Calculated properties

1. ordered Ta0.5Nb0.5N (Pmma, No. 51), neutral Nb vacancy (VNb), 32-atom supercell: PBEsol DOS within ~0.4 eV of EF 0.240 states/eV per atom
2. InH2F (P4/mmm, No. 123): PBE DOS within ~0.4 eV of EF 0.053 states/eV per atom
3. Mg5Au (R32, No. 155), neutral Au antisite on the Mg site (AuMg) (next to 3 Au and 9 Mg), 24-atom supercell: r²SCAN+rVV10 DOS within ~0.4 eV of EF 0.322 states/eV per atom
4. ordered Ta0.5Nb0.5C (P-6m2, No. 187), neutral C vacancy (VC) (next to 2 Nb and 3 Ta), 32-atom supercell: r²SCAN DOS within ~0.4 eV of EF 0.380 states/eV per atom